Compound & Symmetry & Method & Result \\
\hline
MgPRh$_{2}$ & No. 62 & r2SCAN meta-GGA & interband ε2 (0.5 eV) 18; interband ε2 (0.75 eV) 29; interband ε2 (1 eV) 37; interband ε2 (1.25 eV) 30; interband ε2 (1.5 eV) 21; interband ε2 (2 eV) 15 \\
cubic K2LiAlF6 & Fm-3m & r2SCAN meta-GGA & bulk over shear modulus 1.83; longitudinal sound speed 5.63 km/s; transverse sound speed 3.17 km/s; mean sound speed 3.53 km/s; Debye temperature 459 K; minimum lattice thermal conductivity 1.3 W/(m K) \\
Sc2Fe5GeB2 & P4/mbm & r2SCAN meta-GGA & nearest neighbours (Fe–B) 2.15 Å; nearest neighbours (Sc–B) 2.47 Å; nearest neighbours (Fe–Ge) 2.56 Å \\
Ce2Re3Si5 & P4/mnc & r2SCAN meta-GGA & log moment slope with log volume 9.44; hydrostatic bulk modulus 152 GPa \\
MgAg4Zn2Ga2 & C2/m & r2SCAN meta-GGA & colour CIELAB (L*) 90; colour CIELAB (a*) 1; colour CIELAB (b*) -2; colour CIELAB (C*) 2 \\
Cu$_{2}$GdLa$_{3}$O$_{8}$ & No. 99 & r2SCAN meta-GGA & net magnetic moment 0.00 μB/atom \\
AuBaLaS$_{3}$ & No. 62 & r²SCAN+rVV10 shifted to the HSE06 gap & refractive index at long wavelengths 2.54; electronic permittivity 6.47; refractive index at 589 nm 2.74; birefringence at long wavelengths 0.076; birefringence at 589 nm 0.102; onset of direct absorption at 1 per μm 2.75 eV \\
Dy$_{2}$O$_{12}$W$_{3}$ & No. 15 & r2SCAN meta-GGA & hole mass (at 8° from c) 3.4 m_e; hole mass (along b) 4.1 m_e; hole mass (at 8° from the normal to the bc plane) 11 m_e \\